Ga2InSc2N5 (C2/m), same cell size and shape as Sc2InAl2N5 / HISS / calculated lowest direct bandgap: 3.947 eV
KSbTe2 (R3m) / PET-OMat-S (machine-learned potential) / ΔHf: -0.52 eV per atom
WPtAg (P4/nmm), +1.2% biaxial strain in the (001) plane / r2SCAN+D3(BJ)-ATM+SOC / volume: 16.0 Å³/atom
Cd2Pt4Y3Ca (C2) / PBEsol / volume: 21.3 Å³/atom